Compound, Case, Method, Remark, Principal ²⁷Al hyperfine value (smallest in size) [MHz], Principal ²⁷Al hyperfine value (middle in size) [MHz], Principal ²⁷Al hyperfine value (largest in size) [MHz]
α-Al2O3, "(Ga_Al + N_O) complex, charge 0, spin 1/2, about C1 symmetry, nucleus: Al with 5 O at 1.84 to 2.02 Å and 1 N at 2.01 Å, 2.01 Å from the atom with the most spin", HSE06, the isotropic part lacks core polarization, 1.14, 1.22, 13.1